First-principles data

r²SCAN ΔSCF predicts that a hydroxyl's O at two interstitial H from a split H2 (charge 0) in amorphous indium zinc oxide with an atomic In:Zn ratio of 2:1 (remark: a learned potential made the glass) has an avg. ΔBE(O 1s) (4 sites, vs. mean O BE of the defect-free film) of 1.62 eV, a ΔBE(O 1s) relative to the O mean in the defect-free film (min of 4 sites) of 1.17 eV, an O 1s BE shift vs. the defect-free film's O mean (highest of 4 sites) of 1.99 eV and an O 1s XPS BE shift variability between sites (1 SD, n = 4) of 0.34 eV. ωB97X-D3(BJ) predicts that the reactant complex of the gas-phase protolysis Ti(OH)2F2 + H2O → Ti(OH)3F + HF (singlet) has a Ti-F bond length (bond that breaks during the reaction) of 1.79 angstrom, a Mayer bond order of the Ti–F bond broken in the reaction of 0.88, a H-O bond length (bond that breaks during the reaction) of 0.97 angstrom, a Mayer bond order of the H–O bond broken in the reaction of 0.96, a r(Ti–O) for the bond made in the reaction of 2.36 angstrom and a Mayer bond order of the Ti–O bond formed in the reaction of 0.30.